Computed values

We ran rMS-RPBEl on a neutral Ga vacancy defect (site 1 of 5) in Ga₅AlN₆ (space group Pm) (simulation box of 24 atoms) and found that its net spin magnetisation per cell is 3.001 μ_B and its maximum site-projected spin moment is 0.526 μ_B.
We ran DFT-PBEsol on the neutral As self-interstitial in half-Heusler LiZnAs (space group F4̄3m) (simulation box of 48 atoms) and found that its net spin magnetisation per cell is 0.926 μ_B and its maximum site-projected spin moment is 0.149 μ_B.
When a Ti-on-Ga substitution in chalcopyrite AgGaSe₂ (space group I4̄2d) (substituted fraction x = 1/8) is calculated with DFT (LDA), the net spin magnetisation per cell is 0.926 μ_B and the maximum site-projected spin moment is 0.897 μ_B.
When C substituting for S in GeS2 (space group P42/nmc) (1 in 16) is calculated with PBEsol+SOC, the net spin magnetisation per cell is 1.999 μ_B, the maximum site-projected spin moment is 0.792 μ_B and the largest magnitude of the atomic orbital moment μ_L is 0.001 μ_B.
When a Zn-on-Co substitution in Co₂P₂O₇ (space group C2/m) (substituted fraction x = 1/6) is calculated with DFT-r2SCAN, the net spin magnetisation per cell is 15 μ_B and the maximum site-projected spin moment is 2.679 μ_B.
When a Te-on-Br substitution (23-fold site) in Sr₇H₁₂Br₂ (space group P6̄) (substituted fraction x = 1/4) is calculated with DFT-PBEsol (remark: doubtful), the net spin magnetisation per cell is 0.400 μ_B and the maximum site-projected spin moment is 0.142 μ_B.
We ran EV93 on a Cr-on-Si substitution in modified spinel Mg₂SiO₄ (substituted fraction x = 1/4) and found that its net spin magnetisation per cell is 1.998 μ_B and its maximum site-projected spin moment is 1.798 μ_B.
We ran DFT-r2SCAN on a Sb-on-Se substitution in cubic Na₃PSe₄ (substituted fraction x = 1/16) and found that its net spin magnetisation per cell is 1 μ_B and its maximum site-projected spin moment is 0.279 μ_B.
When a Ca-on-Zr substitution in ZrS₃ (space group P2₁/m) (substituted fraction x = 1/8) is calculated with DFT (LDA), the net spin magnetisation per cell is 1.934 μ_B and the maximum site-projected spin moment is 0.296 μ_B.
We ran r²SCAN+D3(BJ) on a Ge-on-P substitution in AgPS₄ (space group P1̄) (substituted fraction x = 1/6) (remark: doubtful: the moment doesn't fit the electron count, so bands are partly filled on this k-mesh) and found that its net spin magnetisation per cell is 0.750 μ_B and its maximum site-projected spin moment is 0.133 μ_B.
We ran DFT-r2SCAN on Ag substituting for Si in SiO2 (space group Im-3m) (1 in 8) and found that its net spin magnetisation per cell is 1 μ_B and its maximum site-projected spin moment is 0.372 μ_B.
When a F-on-O substitution (site 1 of 2) in BaO₂ (space group Cmce) (substituted fraction x = 1/16) is calculated with PBEsol+D3, the net spin magnetisation per cell is 1 μ_B and the maximum site-projected spin moment is 0.332 μ_B.
We ran DFT-r2SCAN on a Ni-on-Mn substitution in BaMnF₄ (space group Cmc2₁) (substituted fraction x = 1/4) (remark: not the ground state) and found that its net spin magnetisation per cell is 17 μ_B and its maximum site-projected spin moment is 4.373 μ_B.
When a Ru-on-S substitution (site 8 of 8) in AsS₂ (space group P2₁) (substituted fraction x = 1/16) is calculated with M06-2X, the net spin magnetisation per cell is 2 μ_B and the maximum site-projected spin moment is 0.943 μ_B.
We ran DFT (LDA) on P substituting for Se (site 1 of 3) in CdHg3Se4 (space group Pmn21) (1 in 16) (remark: doubtful) and found that its net spin magnetisation per cell is 0.022 μ_B and its maximum site-projected spin moment is 0.002 μ_B.
We ran DFT-r2SCAN on a Na-on-Ta substitution in M'-YTaO₄ (space group P2/c) (25% Na-doped) and found that its net spin magnetisation per cell is 4 μ_B and its maximum site-projected spin moment is 0.790 μ_B.
When O substituting for F in ZnReF6 (space group R-3) (4.17% O) is calculated with TM, the net spin magnetisation per cell is 9 μ_B and the maximum site-projected spin moment is 2.479 μ_B.
We ran DFT-PBEsol on substitutional F in hexagonal diamond Si (substituted fraction x = 1/36) (remark: doubtful) and found that its net spin magnetisation per cell is 0.334 μ_B and its maximum site-projected spin moment is 0.026 μ_B.
When a neutral Y-on-W antisite in YWN3 (space group R3c) (40-atom cell) is calculated with optB88-vdW, the net spin magnetisation per cell is 3 μ_B and the maximum site-projected spin moment is 0.260 μ_B.
When a Se-on-Cl substitution in elpasolite Cs₂NaUCl₆ (16.7% Se-doped) is calculated with mBEEF, the net spin magnetisation per cell is 2 μ_B and the maximum site-projected spin moment is 2.140 μ_B.
We ran mTASK on a neutral Pb vacancy in BaPbCl4 (space group P4/mmm) (24-atom cell) and found that its net spin magnetisation per cell is 2.001 μ_B and its maximum site-projected spin moment is 0.119 μ_B.
We ran DFT-r2SCAN on a vanadium-on-Sn substitution in a sheet of Hf₂SnSe₆ (substituted fraction x = 1/4) and found that its net spin magnetisation per cell is 1 μ_B and its maximum site-projected spin moment is 1.172 μ_B.
When Ge substituting for Al (site 3 of 4) in Al2PAs (space group R3) (1 in 16) is calculated with MS-B86bl, the net spin magnetisation per cell is 1 μ_B and the maximum site-projected spin moment is 0.107 μ_B.
We ran DFT-PBEsol on Ru substituting for Te in α-TeO2 (space group P41212) (1 in 8) and found that its net spin magnetisation per cell is 2 μ_B.
We ran HSEsol on a neutral Mn-on-Ta antisite defect in Mg₄Ta₃MnN₈ (space group R3̄m) (simulation box of 32 atoms) and found that its net spin magnetisation per cell is 12.52 μ_B and its maximum site-projected spin moment is 4.218 μ_B.
When a Sc-on-Ni substitution in ilmenite NiTiO₃ (space group R3̄) (25% Sc-doped) is calculated with r²SCAN-L (remark: not the ground state), the net spin magnetisation per cell is 5 μ_B and the maximum site-projected spin moment is 1.483 μ_B.
When a neutral Na vacancy (site 2 of 3) in Na3WO3F3 (space group R3) (30-atom cell) is calculated with v2-sregTM, the net spin magnetisation per cell is 1 μ_B and the maximum site-projected spin moment is 0.163 μ_B.
We ran optPBE-vdW on an Au-on-Mn substitution in Mg₂MnO₃ (space group Immm) (substituted fraction x = 1/6) and found that its net spin magnetisation per cell is 4.001 μ_B and its maximum site-projected spin moment is 4.359 μ_B.
When an In-on-Mg substitution in LiNbO3-type MgTiO₃ (space group R3c) (substituted fraction x = 1/8) is calculated with MVS, the net spin magnetisation per cell is 0.999 μ_B and the maximum site-projected spin moment is 0.151 μ_B.
When a neutral Se vacancy defect (site 2 of 2) in Cr₄SnSe₈ (space group R3̄m) (simulation box of 26 atoms) is calculated with DFT-PBEsol, the net spin magnetisation per cell is 22.16 μ_B and the maximum site-projected spin moment is 2.929 μ_B.
We ran DFT-PBEsol on As substituting for Se (site 2 of 2) in Pb3SSeTe (space group P3m1) (1 in 6) (remark: doubtful) and found that its net spin magnetisation per cell is 0.264 μ_B and its maximum site-projected spin moment is 0.059 μ_B.
We ran DD-RSH-CAM on Cl substituting for Se (site 1 of 5) in Zn6Se5Te (space group P3m1) (20% Cl) (remark: doubtful) and found that its net spin magnetisation per cell is 0.125 μ_B and its maximum site-projected spin moment is 0.045 μ_B.